Relaxed structures from a DFT study of a Ga vacancy near the interface of pseudomorphic Al0.25Ga0.75N on GaN(0001)

They can include metastable forms and reference structures, such as a clean host or a free molecule. Learned potentials proposed many of the starting structures, and made any amorphous part.

A periodic cell (Al40Ga279N320, charge +1), relaxed in HSE06:
639
Lattice="12.7344 11.0283 0 -12.7344 11.0283 0 0 0 25.7721" pbc="T T T"
N -0.001 1.838 0.719
N -4.781 4.595 0.71
N -1.598 4.595 0.699
N 1.596 4.596 0.698
N 4.779 4.596 0.709
N -6.37 7.353 0.665
N -3.186 7.355 0.709
N -0.001 7.35 0.666
N 3.184 7.355 0.709
N 6.368 7.353 0.665
N -11.144 10.099 0.696
N -7.964 10.109 0.71
N -4.776 10.108 0.709
N -1.595 10.107 0.71
N 1.593 10.107 0.71
N 4.774 10.108 0.709
N 7.962 10.109 0.71
N 11.141 10.099 0.696
N -9.545 12.873 0.652
N -6.367 12.869 0.708
N -3.184 12.865 0.665
N -0.001 12.867 0.709
N 3.182 12.866 0.665
N 6.365 12.869 0.709
N 9.543 12.872 0.653
N -4.777 15.622 0.709
N -1.591 15.62 0.709
N 1.588 15.62 0.709
N 4.775 15.622 0.709
N -3.184 18.38 0.709
N -0.001 18.377 0.665
N 3.182 18.381 0.709
Ga -3.19 3.674 1.324
Ga 0 3.68 1.292
Ga 3.188 3.674 1.323
Ga -4.783 6.439 1.33
Ga -1.59 6.439 1.327
Ga 1.589 6.439 1.327
Ga 4.781 6.439 1.33
Ga -9.551 9.186 1.339
Ga -6.368 9.185 1.331
Ga -3.185 9.192 1.343
Ga -0.001 9.186 1.331
Ga 3.183 9.193 1.343
Ga 6.366 9.185 1.331
Ga 9.548 9.186 1.34
Ga -11.131 11.946 1.272
Ga -4.769 11.95 1.33
Ga -1.597 11.95 1.331
Ga 1.595 11.95 1.331
Ga 11.131 11.946 1.274
Ga -7.96 11.951 1.326
Ga 4.767 11.95 1.33
Ga 7.958 11.951 1.327
Ga -6.365 14.705 1.343
Ga -3.184 14.697 1.331
Ga -0.001 14.702 1.345
Ga 3.181 14.697 1.331
Ga 6.363 14.705 1.343
Ga -4.781 17.462 1.33
Ga -1.589 17.46 1.33
Ga 1.587 17.46 1.33
Ga 4.779 17.462 1.33
Ga -0.001 20.206 1.322
N 0.001 3.918 3.223
N -10.928 11.826 3.207
N 10.926 11.825 3.21
N -3.194 3.68 3.29
N 3.193 3.681 3.29
N -4.781 6.438 3.29
N -1.597 6.445 3.29
N 1.595 6.446 3.29
N 4.779 6.438 3.29
N -9.547 9.18 3.297
N -6.369 9.19 3.29
N -3.186 9.195 3.297
N -0.001 9.188 3.291
N 3.184 9.195 3.297
N 6.367 9.19 3.29
N 9.543 9.179 3.298
N -7.95 11.949 3.289
N -4.771 11.948 3.289
N -1.594 11.948 3.29
N 1.591 11.948 3.29
N 4.769 11.949 3.289
N 7.948 11.949 3.29
N -6.365 14.704 3.298
N -3.184 14.7 3.29
N -0.001 14.702 3.298
N 3.182 14.701 3.29
N 6.363 14.705 3.298
N -4.78 17.459 3.289
N -1.592 17.458 3.29
N 1.59 17.458 3.29
N 4.778 17.46 3.289
N -0.002 20.204 3.289
Ga -4.793 4.606 3.93
Ga 4.791 4.606 3.93
Ga -6.372 7.355 3.932
Ga -3.195 7.364 3.929
Ga -0.001 7.358 3.933
Ga 3.193 7.364 3.929
Ga 6.369 7.355 3.932
Ga -7.956 10.108 3.929
Ga -4.778 10.112 3.928
Ga -1.592 10.112 3.928
Ga 1.59 10.112 3.928
Ga 4.776 10.113 3.928
Ga 7.954 10.108 3.929
Ga -6.353 12.868 3.929
Ga -3.181 12.865 3.931
Ga -0.001 12.864 3.928
Ga 3.178 12.866 3.931
Ga 6.351 12.868 3.929
Ga -4.771 15.622 3.928
Ga -1.593 15.618 3.928
Ga 1.591 15.618 3.928
Ga 4.769 15.622 3.928
Ga -3.188 18.364 3.929
Ga -0.001 18.36 3.933
Ga 3.186 18.365 3.929
Ga -1.647 4.622 3.954
Ga 1.646 4.624 3.954
Ga -11.15 10.052 3.952
Ga 11.146 10.05 3.953
Ga -9.503 12.901 3.955
Ga 9.501 12.9 3.956
N -4.778 4.596 5.887
N -1.603 4.602 5.893
N 1.6 4.602 5.893
N 4.775 4.596 5.887
N -6.37 7.353 5.887
N -3.189 7.356 5.885
N -0.001 7.352 5.888
N 3.186 7.356 5.885
N 6.368 7.353 5.887
N -11.145 10.1 5.891
N -7.961 10.11 5.885
N -4.778 10.111 5.885
N -1.593 10.11 5.885
N 1.591 10.11 5.885
N 4.776 10.111 5.885
N 7.958 10.11 5.886
N 11.141 10.099 5.892
N -9.543 12.872 5.893
N -6.365 12.868 5.885
N -3.184 12.866 5.886
N -0.001 12.865 5.885
N 3.181 12.866 5.886
N 6.362 12.868 5.885
N 9.54 12.872 5.894
N -4.775 15.623 5.885
N -1.593 15.622 5.885
N 1.59 15.623 5.885
N 4.773 15.623 5.885
N -3.185 18.376 5.885
N -0.001 18.38 5.888
N 3.182 18.376 5.885
N -0.003 1.841 6.145
Ga -3.194 3.682 6.542
Ga -0.001 3.74 6.541
Ga 3.191 3.683 6.541
Ga -4.779 6.436 6.526
Ga 4.777 6.436 6.526
Ga -1.599 6.45 6.53
Ga 1.596 6.45 6.53
Ga -9.542 9.178 6.529
Ga -6.366 9.19 6.524
Ga -3.186 9.195 6.525
Ga -0.001 9.195 6.524
Ga 3.183 9.195 6.525
Ga 6.364 9.19 6.525
Ga 9.539 9.178 6.53
Ga -11.092 11.918 6.538
Ga -7.944 11.944 6.53
Ga -4.772 11.948 6.525
Ga -1.592 11.948 6.524
Ga 1.589 11.948 6.524
Ga 4.77 11.948 6.525
Ga 7.941 11.944 6.53
Ga 11.088 11.917 6.54
Ga -6.365 14.705 6.526
Ga -3.184 14.704 6.524
Ga -0.001 14.702 6.524
Ga 3.181 14.704 6.524
Ga 6.362 14.706 6.526
Ga -4.777 17.458 6.525
Ga -1.594 17.456 6.526
Ga 1.591 17.456 6.526
Ga 4.775 17.458 6.525
Ga -0.001 20.209 6.541
N -3.186 3.678 8.487
N -0.001 3.687 8.493
N 3.183 3.678 8.487
N -4.777 6.434 8.479
N -1.595 6.436 8.481
N 1.592 6.436 8.481
N 4.774 6.434 8.479
N -9.552 9.189 8.482
N -6.369 9.191 8.478
N -3.186 9.192 8.481
N -0.001 9.191 8.478
N 3.183 9.192 8.481
N 6.366 9.191 8.478
N 9.548 9.189 8.483
N -11.137 11.944 8.488
N -7.958 11.948 8.48
N -4.776 11.948 8.479
N -1.593 11.947 8.478
N 1.59 11.947 8.478
N 4.774 11.948 8.479
N 7.955 11.947 8.481
N 11.133 11.943 8.489
N -6.368 14.705 8.482
N -3.185 14.705 8.478
N -0.001 14.704 8.48
N 3.182 14.705 8.478
N 6.366 14.705 8.482
N -4.777 17.461 8.479
N -1.593 17.461 8.479
N 1.591 17.461 8.479
N 4.774 17.461 8.479
N -0.001 20.218 8.486
Ga -0.002 1.838 9.12
Ga -4.781 4.599 9.123
Ga -1.601 4.603 9.13
Ga 1.598 4.603 9.129
Ga 4.778 4.599 9.123
Ga -6.37 7.353 9.117
Ga -3.188 7.355 9.121
Ga -0.001 7.356 9.119
Ga 3.185 7.355 9.121
Ga 6.367 7.353 9.117
Ga -11.143 10.102 9.128
Ga -7.957 10.109 9.121
Ga -4.778 10.111 9.119
Ga -1.592 10.111 9.118
Ga 1.589 10.111 9.118
Ga 4.775 10.111 9.119
Ga 7.954 10.109 9.121
Ga 11.14 10.102 9.129
Ga -9.544 12.869 9.126
Ga -6.365 12.866 9.121
Ga -3.184 12.866 9.116
Ga -0.001 12.865 9.117
Ga 3.181 12.866 9.116
Ga 6.362 12.866 9.121
Ga 9.541 12.869 9.127
Ga -4.774 15.624 9.119
Ga -1.594 15.622 9.118
Ga 1.591 15.622 9.118
Ga 4.771 15.624 9.119
Ga -3.186 18.376 9.121
Ga -0.001 18.375 9.12
Ga 3.183 18.376 9.121
N -0.001 1.836 11.072
N -4.775 4.597 11.076
N -1.596 4.598 11.079
N 1.594 4.598 11.079
N 4.772 4.597 11.076
N -6.369 7.353 11.068
N -3.185 7.35 11.075
N -0.001 7.353 11.069
N 3.183 7.35 11.075
N 6.366 7.353 11.068
N -11.146 10.11 11.078
N -7.958 10.111 11.074
N -4.779 10.111 11.073
N -1.591 10.111 11.073
N 1.588 10.111 11.073
N 4.777 10.111 11.073
N 7.955 10.111 11.075
N 11.143 10.11 11.079
N -9.551 12.867 11.073
N -6.368 12.864 11.074
N -3.185 12.866 11.068
N -0.001 12.864 11.073
N 3.182 12.866 11.068
N 6.366 12.864 11.075
N 9.548 12.867 11.074
N -4.774 15.625 11.073
N -1.595 15.625 11.073
N 1.593 15.625 11.073
N 4.771 15.625 11.073
N -3.185 18.378 11.075
N -0.001 18.38 11.07
N 3.182 18.378 11.074
Ga -3.187 3.675 11.719
Ga -0.001 3.677 11.706
Ga 3.184 3.675 11.718
Ga -4.779 6.436 11.715
Ga -1.592 6.437 11.717
Ga 1.589 6.437 11.717
Ga 4.777 6.436 11.715
Ga -9.55 9.189 11.705
Ga -6.368 9.188 11.714
Ga -3.185 9.192 11.702
Ga -0.001 9.19 11.714
Ga 3.182 9.192 11.702
Ga 6.365 9.188 11.714
Ga 9.548 9.189 11.706
Ga -11.142 11.949 11.717
Ga -7.96 11.948 11.717
Ga -4.774 11.949 11.714
Ga -1.595 11.949 11.713
Ga 1.592 11.949 11.713
Ga 4.771 11.949 11.714
Ga 7.957 11.948 11.717
Ga 11.139 11.949 11.717
Ga -6.367 14.705 11.704
Ga -3.184 14.702 11.713
Ga -0.001 14.704 11.701
Ga 3.182 14.702 11.713
Ga 6.364 14.705 11.704
Ga -4.779 17.462 11.714
Ga -1.592 17.461 11.715
Ga 1.589 17.461 11.715
Ga 4.776 17.462 11.714
Ga -0.001 20.214 11.718
N -3.185 9.191 13.649
N 3.182 9.191 13.649
N -6.368 14.705 13.65
N -0.001 14.704 13.648
N 6.366 14.705 13.65
N -3.185 3.642 13.675
N 3.183 3.642 13.675
N -0.001 3.676 13.65
N -4.807 6.451 13.673
N -1.563 6.451 13.674
N 1.56 6.451 13.674
N 4.804 6.451 13.673
N -9.552 9.19 13.65
N -6.369 9.156 13.673
N -0.001 9.156 13.672
N 6.366 9.156 13.673
N 9.549 9.19 13.651
N -11.114 11.965 13.674
N -7.99 11.965 13.674
N -4.747 11.965 13.672
N -1.623 11.965 13.672
N 1.621 11.965 13.672
N 4.744 11.965 13.672
N 7.988 11.965 13.674
N 11.112 11.965 13.674
N -3.185 14.67 13.672
N 3.182 14.67 13.672
N -4.807 17.479 13.673
N -1.563 17.479 13.673
N 1.561 17.479 13.673
N 4.804 17.479 13.673
N -0.001 20.184 13.675
Ga -0.001 1.84 14.293
Ga -4.779 4.595 14.292
Ga -1.592 4.595 14.292
Ga 1.589 4.595 14.292
Ga 4.777 4.595 14.291
Al -6.369 7.353 14.276
Ga -3.185 7.355 14.291
Al -0.001 7.353 14.277
Ga 3.183 7.355 14.291
Al 6.366 7.353 14.276
Ga -11.142 10.108 14.292
Ga -7.961 10.108 14.291
Ga -4.775 10.109 14.29
Ga -1.595 10.109 14.29
Ga 1.592 10.109 14.29
Ga 4.772 10.109 14.29
Ga 7.959 10.108 14.292
Ga 11.139 10.108 14.292
Al -9.552 12.866 14.278
Ga -6.368 12.868 14.291
Al -3.184 12.866 14.276
Ga -0.001 12.868 14.289
Al 3.182 12.866 14.276
Ga 6.365 12.868 14.291
Al 9.549 12.866 14.278
Ga -4.778 15.622 14.29
Ga -1.591 15.622 14.29
Ga 1.589 15.622 14.29
Ga 4.775 15.623 14.29
Ga -3.185 18.382 14.291
Al -0.001 18.38 14.277
Ga 3.182 18.382 14.291
N -0.001 1.873 16.247
N -4.807 4.578 16.247
N -1.563 4.578 16.247
N 1.56 4.578 16.247
N 4.804 4.578 16.246
N -6.369 7.352 16.17
N -3.185 7.388 16.246
N -0.001 7.353 16.171
N 3.182 7.388 16.246
N 6.366 7.352 16.171
N -11.114 10.092 16.247
N -7.99 10.092 16.246
N -4.746 10.092 16.245
N -1.623 10.092 16.245
N 1.621 10.092 16.245
N 4.744 10.092 16.245
N 7.988 10.092 16.247
N 11.111 10.092 16.247
N -9.552 12.866 16.172
N -6.368 12.901 16.246
N -3.185 12.866 16.17
N -0.001 12.901 16.245
N 3.182 12.866 16.17
N 6.366 12.901 16.246
N 9.55 12.866 16.172
N -4.807 15.606 16.245
N -1.563 15.606 16.245
N 1.56 15.606 16.245
N 4.804 15.606 16.245
N -3.185 18.415 16.246
N -0.001 18.38 16.171
N 3.182 18.415 16.246
Ga -3.185 3.668 16.849
Al -0.001 3.677 16.846
Ga 3.183 3.668 16.849
Ga -4.784 6.438 16.849
Ga -1.586 6.438 16.849
Ga 1.583 6.438 16.849
Ga 4.782 6.438 16.849
Al -9.552 9.19 16.845
Ga -6.368 9.182 16.849
Al -3.185 9.191 16.845
Ga -0.001 9.183 16.849
Al 3.182 9.191 16.845
Ga 6.365 9.182 16.849
Al 9.549 9.19 16.845
Ga -11.136 11.951 16.85
Ga -7.967 11.951 16.849
Ga -4.769 11.951 16.849
Ga -1.6 11.952 16.848
Ga 1.598 11.952 16.848
Ga 4.766 11.951 16.849
Ga 7.964 11.951 16.849
Ga 11.134 11.951 16.85
Al -6.368 14.704 16.845
Ga -3.185 14.696 16.848
Al -0.001 14.704 16.844
Ga 3.182 14.696 16.848
Al 6.365 14.704 16.845
Ga -4.784 17.465 16.849
Ga -1.586 17.465 16.848
Ga 1.584 17.465 16.848
Ga 4.782 17.465 16.849
Ga -0.001 20.21 16.849
N -0.001 3.676 18.739
N -9.552 9.19 18.737
N -3.185 9.191 18.737
N 3.182 9.191 18.737
N 9.549 9.19 18.737
N -6.368 14.704 18.737
N -0.001 14.704 18.737
N 6.366 14.704 18.737
N -3.185 3.639 18.807
N 3.183 3.639 18.807
N -4.809 6.452 18.806
N -1.561 6.452 18.806
N 1.558 6.452 18.806
N 4.807 6.452 18.805
N -6.368 9.153 18.805
N -0.001 9.153 18.805
N 6.366 9.153 18.805
N -11.111 11.966 18.807
N -7.992 11.966 18.806
N -4.744 11.966 18.805
N -1.625 11.966 18.805
N 1.623 11.966 18.805
N 4.742 11.966 18.805
N 7.99 11.966 18.806
N 11.109 11.966 18.807
N -3.185 14.667 18.805
N 3.182 14.667 18.805
N -4.809 17.48 18.805
N -1.561 17.479 18.805
N 1.558 17.479 18.805
N 4.807 17.48 18.806
N -0.001 20.181 18.807
Ga -0.001 1.846 19.408
Ga -4.785 4.592 19.407
Ga -1.587 4.592 19.408
Ga 1.584 4.592 19.407
Ga 4.782 4.592 19.407
Al -6.369 7.352 19.407
Ga -3.185 7.361 19.408
Al -0.001 7.353 19.407
Ga 3.183 7.361 19.408
Al 6.366 7.352 19.407
Ga -11.136 10.105 19.407
Ga -7.966 10.105 19.407
Ga -4.77 10.106 19.408
Ga -1.6 10.106 19.408
Ga 1.597 10.106 19.408
Ga 4.767 10.106 19.408
Ga 7.964 10.105 19.407
Ga 11.134 10.105 19.407
Al -9.551 12.866 19.407
Ga -6.367 12.874 19.407
Al -3.184 12.866 19.407
Ga -0.001 12.874 19.408
Al 3.182 12.866 19.407
Ga 6.365 12.874 19.407
Al 9.549 12.866 19.407
Ga -4.782 15.619 19.408
Ga -1.586 15.619 19.408
Ga 1.584 15.619 19.408
Ga 4.78 15.619 19.408
Ga -3.185 18.387 19.407
Al -0.001 18.379 19.406
Ga 3.182 18.387 19.407
N -6.369 7.352 21.298
N -0.001 7.353 21.297
N 6.366 7.352 21.298
N -9.551 12.866 21.298
N -3.184 12.866 21.298
N 3.182 12.866 21.298
N 9.549 12.866 21.298
N -0.001 18.378 21.296
N -0.001 1.875 21.37
N -4.81 4.577 21.366
N -1.561 4.577 21.368
N 1.558 4.577 21.368
N 4.808 4.577 21.366
N -3.186 7.39 21.367
N 3.183 7.39 21.367
N -11.111 10.09 21.367
N -7.992 10.09 21.366
N -4.744 10.091 21.367
N -1.625 10.091 21.367
N 1.623 10.091 21.367
N 4.742 10.091 21.367
N 7.989 10.09 21.366
N 11.108 10.09 21.368
N -6.367 12.904 21.366
N -0.001 12.903 21.367
N 6.365 12.904 21.367
N -4.808 15.604 21.367
N -1.56 15.604 21.367
N 1.558 15.604 21.367
N 4.806 15.604 21.367
N -3.185 18.416 21.366
N 3.182 18.416 21.366
Ga -3.187 3.669 21.963
Al -0.001 3.678 21.967
Ga 3.185 3.669 21.962
Ga -4.785 6.438 21.968
Ga -1.586 6.44 21.965
Ga 1.584 6.441 21.965
Ga 4.782 6.438 21.967
Al -9.55 9.188 21.966
Ga -6.367 9.181 21.968
Al -3.185 9.191 21.97
Ga -0.001 9.183 21.968
Al 3.182 9.191 21.97
Ga 6.365 9.181 21.968
Al 9.547 9.188 21.966
Ga -11.135 11.951 21.964
Ga -7.964 11.95 21.965
Ga -4.768 11.951 21.968
Ga -1.6 11.952 21.968
Ga 1.598 11.952 21.968
Ga 4.766 11.952 21.968
Ga 7.962 11.95 21.965
Ga 11.133 11.951 21.964
Al -6.367 14.704 21.969
Ga -3.184 14.695 21.968
Al -0.001 14.703 21.97
Ga 3.182 14.695 21.968
Al 6.365 14.704 21.969
Ga -4.784 17.465 21.968
Ga -1.586 17.464 21.967
Ga 1.584 17.464 21.967
Ga 4.782 17.465 21.968
Ga -0.001 20.206 21.962
N -3.188 3.639 23.921
N 3.186 3.639 23.921
N -0.001 3.677 23.867
N -4.811 6.454 23.927
N -1.559 6.456 23.925
N 1.557 6.456 23.925
N 4.809 6.454 23.927
N -9.549 9.188 23.861
N -6.368 9.151 23.927
N -3.185 9.191 23.864
N -0.001 9.151 23.927
N 3.183 9.191 23.864
N 6.366 9.151 23.927
N 9.547 9.188 23.861
N -11.108 11.966 23.929
N -7.991 11.966 23.923
N -4.741 11.967 23.926
N -1.627 11.967 23.927
N 1.625 11.967 23.927
N 4.739 11.967 23.927
N 7.989 11.966 23.924
N 11.106 11.966 23.929
N -6.367 14.704 23.864
N -3.184 14.664 23.926
N -0.001 14.703 23.864
N 3.182 14.664 23.927
N 6.365 14.704 23.864
N -4.811 17.48 23.926
N -1.559 17.479 23.926
N 1.557 17.479 23.926
N 4.809 17.48 23.927
N -0.001 20.174 23.92
Ga -0.001 1.842 24.507
Ga -4.784 4.595 24.524
Ga -1.595 4.598 24.514
Ga 1.594 4.598 24.513
Ga 4.782 4.595 24.524
Al -6.369 7.353 24.535
Ga -3.186 7.359 24.525
Al -0.001 7.354 24.535
Ga 3.184 7.359 24.525
Al 6.367 7.353 24.535
Ga -11.138 10.097 24.511
Ga -7.963 10.106 24.524
Ga -4.772 10.107 24.526
Ga -1.597 10.107 24.526
Ga 1.595 10.107 24.526
Ga 4.77 10.107 24.526
Ga 7.961 10.106 24.524
Ga 11.136 10.097 24.512
Al -9.544 12.87 24.522
Ga -6.365 12.871 24.524
Al -3.184 12.866 24.536
Ga -0.001 12.87 24.527
Al 3.181 12.866 24.536
Ga 6.363 12.871 24.524
Al 9.542 12.869 24.523
Ga -4.779 15.62 24.526
Ga -1.588 15.618 24.526
Ga 1.586 15.618 24.526
Ga 4.777 15.62 24.526
Ga -3.185 18.382 24.524
Al -0.001 18.375 24.534
Ga 3.183 18.382 24.524
